Simulation summary

When hydrogen interstitial defect in amorphous In-Ga-Zn oxide of metal composition In:Ga:Zn = 5:1:3 (-1 charge state, OH with O bonded to In×2 (2.20/2.21 Å) and Zn (2.38 Å), d(H···O) = 2.15 Å to the next O) is calculated with r²SCAN (remark: a learned potential made the glass; this method's wavenumbers just missed their lab check), the harmonic O-H stretch wavenumber is 3741 cm-1, the O-H bond length is 0.965 Å and the Bader charge of H is 0.56 e.
When the gas-phase reaction ZnMe(NHEt) → ZnMe(NH2) + C2H4 is calculated with transition-state theory on CCSD(T)//PBE0-D3(BJ) (remark: not checked against measurements), the log10 of the high-pressure rate constant in s⁻¹ (200 °C) is -16.2, the log10 of the high-pressure rate constant in s⁻¹ (300 °C) is -11.0 and the log10 of the high-pressure rate constant in s⁻¹ (400 °C) is -7.4.
We ran rev-vdW-DF2//r²SCAN+rVV10 on the reaction Si(nBu)(OH)3 → C4H11O3Si* + H* (by C-H scission; Si(nBu)(OH)3 = butyltrihydroxysilane) on clean ruthenium (0001) surface (1.01 nm² of surface per supercell) (remark: r2SCAN+rVV10 missed its lab check on barriers; crowded by its periodic images) and found that its activation barrier (from the adsorbed state) is 0.52 eV and its transition-state energy (relative to the separated reactants) is -0.81 eV.
We ran LDA on Ge-doped, O-deficient polar orthorhombic Pca2_1 ZrO$_{2}$ with Ge on 3.12% of cation sites and uncompensated vacancies on 3.12% of O sites (fully relaxed at zero stress, one Zr$_{31}$GeO$_{62}$ special quasirandom structure, uniform switching path that exchanges the polar and spacer layers) (remark: not checked against measurements) and found that its switching barrier is 28.2 meV per formula unit, its energy of the reversed state relative to the start, with the dopants left in place is -0.2 meV per formula unit and its spontaneous polarization (half the charge switched along c) is 52.4 μC/cm².
We ran transition-state theory on r²SCAN+rVV10 (no better than guessing on published processes) on the initial uptake of bis(ethylcyclopentadienyl)ruthenium after the inhibitor aniline (100 Pa; a full layer wherever it stays) on pristine Co(0001) against a methylated amorphous SiO$_{2}$ model of SiOCH bearing 2.8 Si-CH$_{3}$ and 1.4 OH groups per nm² (10 Pa precursor partial pressure) (remark: this method missed its lab check on sticking probabilities; first steps on ideal surfaces, not a film's selectivity; one patch of a glass that a learned potential made; the limits are for a further step that takes 1 s or no time; the slab may have a lower form; this approach missed its lab check on selectivity; uptake on Co(0001) may be too high; uptake on SiOCH is rough) and found that its lower limit of log10 of the uptake rate on Co(0001) over that on SiOCH (150 °C) is 8.8 and its upper limit of log10 of the uptake rate on Co(0001) over that on SiOCH (150 °C) is 12.8.
When the CH$_{3}$C(O)CHCCH$_{2}$* → CH$_{3}$CO* + CH$_{2}$CCH* reaction on silicon-terminated IrSi(011) (axes b < a < c) is calculated with rev-vdW-DF2 (remark: this method missed its lab check), the activation barrier from the adsorbed reactant is 0.84 eV and the energy of the transition state relative to the gas-phase reactant is -2.10 eV.
We ran r²SCAN+rVV10 on Ti-doped polar orthorhombic HfO$_{2}$ (Pca2₁) with Ti on 6.25% of cation sites ((111) film, equibiaxial strain +3%, one SQS realization, cell contents Hf$_{30}$Ti$_{2}$O$_{64}$) and found that its density is 9.866 g/cm³ and its effective polar phonon frequency is 255 cm-1.
We ran r²SCAN on an In atom (bonded to 5 O; to 4 O without the defect; 2.40 Å from the defect) at interstitial H (charge +1; as a hydroxyl; nearest metals In at 2.4 Å, In at 2.7 Å, Zn at 2.8 Å, Ga at 2.8 Å and In at 2.9 Å) in amorphous InGaZnO4 (remark: not checked against measurements; a learned potential made the glass; without the cell's charged background, about 0.2 eV higher per unit of positive charge; with the core hole its sign may differ) and found that its initial-state In 1s binding-energy shift (relative to its element's mean in the defect-free film) is 0.26 eV and its initial-state In 1s binding-energy shift (relative to the same atom without the defect) is 0.34 eV.
When Ti on Al's site in wurtzite AlN (P63mc) (charge +1, no free-carrier scattering, averaged over directions) is calculated with HSE06 (partly with r²SCAN force constants) + T-matrix and Boltzmann transport (remark: the same calculation in r2SCAN missed its lab check on dopants that give free carriers; the defect's scattering is probably a little low), the threshold defect concentration (lowering the lattice thermal conductivity at 300 K by 10%) is 1.7e+19 cm⁻³ and the threshold defect concentration (lowering the lattice thermal conductivity at 300 K by 50%) is 2.7e+20 cm⁻³.
We ran PBE0-D3(BJ) on the gas-phase reaction Al(CH3CH(CH2)CH3)2(CH3) → AlH(CH3CH(CH2)CH3)(CH3) + CH3C(CH2)CH3 (remark: the same calculation in ωB97M-V missed its lab check) and found that its reaction enthalpy at 298 K is 113.1 kJ/mol and its reaction entropy at 298 K and 1 bar is 174 J/(mol K).
We ran r²SCAN on SnO$_{2}$ (P42/mnm) heavily doped with Br to 1.7×10²¹ cm⁻³ (3.12% substitution of O) (periodic array of neutral dopants, at the undoped r2SCAN lattice, site symmetry m, no spin-orbit coupling) (remark: not checked against measurements; another form is close in energy, and other methods may prefer it) and found that its band velocity relative to the undoped band's (corrected for the array's band folding, at the Fermi surface) is 0.96, its spectral weight kept by the unfolded band (at the Fermi surface) is 93 %, its share of the band on Br (at the Fermi surface) is 2.2 % and its share of the band on the replaced atom before doping (at the Fermi surface) is 1.5 %.
We ran HSE on TaBe$_{12}$ (I4/mmm) (after r2SCAN structural relaxation) and found that its mean Fermi velocity is 8.40 ×10⁵ m/s.